Calculations on La<sub>4</sub>CuAlO<sub>8</sub> (C2/m, monoclinic) (under biaxial strain of +1.2% in the (010) plane) with PBEsol (remark: doubtful) yield a hole conductivity effective mass (directional harmonic mean) of 2.597 m_e.
Calculations on Fe<sub>4</sub>CoPt<sub>5</sub> (P4/mmm, tetragonal) with PET-OMat-S (machine-learned potential) yield a mean atomic volume of 13.0 A^3/atom.
Calculations on VWS4 (P-6m2, #187) with PBE+D3(BJ) yield a magnetic moment per atom of 0.13 μB per atom.
Calculations on ordered Ge<sub>0.5</sub>Si<sub>0.5</sub>O<sub>2</sub> (P-6m2, hexagonal) with r2SCAN yield a length of lattice vector a of 5.415 angstrom, a c of 8.838 angstrom, a density ρ of 2.438 g cm⁻³ and an avg. NN distance r<sub>NN</sub> of 1.630 angstrom.
Calculations on B2 RhAl (Pm-3m, cubic) (at 12 GPa) with PET-OMAD-S (machine-learned potential) yield a mean atomic volume of 12.4 A^3/atom.
With SevenNet-l3i5 (machine-learned potential), we obtain for Cu<sub>2</sub>Ga<sub>2</sub>HfSnO<sub>8</sub> (Imm2, orthorhombic) a Voigt–Reuss–Hill shear modulus of 26.58 GPa, a VRH-averaged elastic modulus E of 75.39 GPa, a Poisson's ratio (Hill) of 0.418, a longitudinal wave velocity of the polycrystalline aggregate of 5.239 km/s, an aggregate shear-wave velocity V<sub>S</sub> of 1.967 km/s and a Θ<sub>D</sub> (elastic) of 290.8 K.
Calculations on LaNbC<sub>2</sub> (P4/mmm, tetragonal) (at the lattice parameters of ScNbC<sub>2</sub>) with PBE yield an electronic DOS in a window of about ±0.2 eV centered on the Fermi energy of 0.272 states/eV per atom and an avg. Fermi velocity v<sub>F</sub> of 5.224 10⁵ m/s.
With PBEsol, we obtain for TiV2NbO8 (Pm) (-2% biaxial strain in the (010) plane) a length of lattice vector a of 5.957 angstrom, a b-axis lattice constant of 3.918 angstrom, a c of 8.394 angstrom, a density ρ of 3.142 g cm⁻³, an avg. NN distance r<sub>NN</sub> of 1.815 angstrom and a distance from vanadium to the closest atom in its first coordination shell of 1.732 angstrom.